We ran r2SCAN meta-GGA on the LuInO$_{3}$ (0001) surface (space group R-3, rhombohedral) (t$_{film}$ = 9.8 Å) and found that its surface energy γ is 1.78 J/m^2.